Calculated properties

Q: What does r2SCAN+rVV10 give for EtSH adsorbed on bare α-Al2O3(0001) (coverage 0.73 per nm², intact)?
A: The shortest S_ads–Al_surf bond distance is 2.42 angstrom and the maximum change in S–C bond length upon adsorption is 0.020 angstrom.